Compound, Symmetry, Case, Theory, Density of states within about 0.2 eV of the Fermi energy [states/eV per atom], Strain energy per atom [meV per atom], Mean in-plane normal stress in the tension-positive convention [GPa]
Hf2TaS3Se3, #156, "-3.6% (0001) biaxial strain, out-of-plane dimension fixed", PBE+D3(BJ), 0.309, 31.33, -6.472